Calculated properties

diamond cubic Si [Fd-3m], C on Si's site next to C on Si's site, net spin 0 μB at charge 0 and 1 μB at charge -1 / HISS (remark: the spin is unsure; may be a broken-symmetry spin state; the pair isn't bound at some charges) / ΔQ (0/-1) 0.92 amu^½ Å / maximum atomic displacement between charge states 0 and -1 0.08 angstrom